{"formula": "fluorite CdF2", "sg": "Fm-3m", "xc": "optB88-vdW", "bulk modulus [GPa]": 103, "lab value": "bulk modulus = 105.4 GPa (fluorite, 295 K, adiabatic, ultrasonic pulse)"}
{"formula": "rutile CoF₂", "case": "r2SCAN+U relaxed structure", "xc": "RPA", "bulk modulus [GPa]": 113, "lab value": "bulk modulus = 102 GPa"}